DyNbS4 in I-4m2, tetragonal (3 GPa) was studied in GGA-PBEsol, where its spin polarization around the Fermi energy equals -92.55 % and its maximum spin magnetic moment on a single atom equals 4.794 μB.

Within PBE+D3(BJ), V3S4Se2 in P-3m1, trigonal (ε = +1.5% along [11-20], all other strain components zero) is found to have a spin polarization around the Fermi energy of 1.26 %, a maximum spin magnetic moment on a single atom of 0.485 μB, an E_strained − E_unstrained of 1.397 meV/atom and a σ (uniaxial, tension positive) of 2.227 GPa.

Within GGA-PBEsol, CsGaRe2O6 in P4/mmm, tetragonal ([100]–[001] shear strain: +3.38%) (remark: doubtful: the run may have ended in a false, metastable or unconverged electronic or spin state) is found to have a spin polarization around the Fermi energy of -8.32 % and a maximum spin magnetic moment on a single atom of 0.030 μB.

Within optB88-vdW, Li4MnCo3O8 in R-3m, rhombohedral (-3% (0001) biaxial strain) (remark: doubtful: the average over energy may be far from the value at the Fermi level itself, and can even change the other way) is found to have a spin polarization around the Fermi energy of -76.33 %.

VReTe4 in P-6m2, hexagonal (3 GPa) was studied in rVV10, where its spin polarization around the Fermi energy equals -33.49 % and its maximum spin magnetic moment on a single atom equals 0.626 μB.

Within GGA-PBE, Ba2VRuO6 in P4/mmm (remark: doubtful) is found to have a spin polarization around the Fermi energy of -3.77 %.

Within LDA, LiP2VSe6 in C2, monoclinic is found to have a spin polarization around the Fermi energy of 99.99 % and a maximum spin magnetic moment on a single atom of 1.705 μB.

Within GGA-PBE, K2ReF4Cl2 in P4/mmm, tetragonal (1.5 GPa) is found to have a spin polarization around the Fermi energy of -11.49 % and a maximum spin magnetic moment on a single atom of 2.300 μB.

Within GGA-PBE, Fe5NiO8 in R-3m, rhombohedral (remark: not the ground state) is found to have a spin polarization around the Fermi energy of -18.30 % and a maximum spin magnetic moment on a single atom of 3.778 μB.

Ba2CeMoSe6 in P4/mmm was studied in GGA-PBEsol (remark: doubtful), where its spin polarization around the Fermi energy equals 50.92 % and its maximum spin magnetic moment on a single atom equals 1.095 μB.

Pb2RuSnO6 in P4/mmm, tetragonal (15 GPa) was studied in GGA-PBE, where its spin polarization around the Fermi energy equals 8.84 %.

ZrVN2 in P4/mmm, tetragonal was studied in LDA (remark: doubtful), where its spin polarization around the Fermi energy equals 19.59 % and its maximum spin magnetic moment on a single atom equals 0.386 μB.